Calculated properties

Formula; Case; Functional; Remark; Switching barrier [meV per formula unit]; Energy of the reversed state relative to the start, with the dopants left in place [meV per formula unit]; Spontaneous polarization (half the charge switched along c) [μC/cm²]
polar orthorhombic (Pca21) HfO2 with Gd on 6.25% of the cation sites and F on 3.12% of the anion sites; stress-free, one quasi-random Hf30Gd2O62F2 cell, uniform polarization reversal with oxygen crossing the cation planes, through Pbcm; r²SCAN; not checked against measurements; 180.9; 6.8; 68.1